Computed values

Compound  Symmetry  Theory  Calculated band gap [eV]  measured
4H-AlN  P6_3mc, No. 186  GW (G₀W₀@r²SCAN)  6.11  AlN (4H, P63mc): band gap 5.9 eV (film, 298 K, approximate value, epitaxial layer on 4H-SiC, reflectance spectra)